## SrFe7Sc15InS32 [Cm]
hybrid DFT (HSE06) results
remark: the magnetic order is undecided
magnetic moment: 0.07 μB/atom

## tetragonal bismuth arsenate [I4_1/amd, no. 141]
hybrid DFT (HSE06) results
magnetic moment: 0.00 μB/atom

## orthorhombic Mn2FeRu5 [Amm2, no. 38]
DFT (r2SCAN) results
magnetic moment: 0.13 μB/atom

## La4ZnTe3 [Pm-3m]
r2SCAN+rVV10 results
magnetic moment: 0.00 μB/atom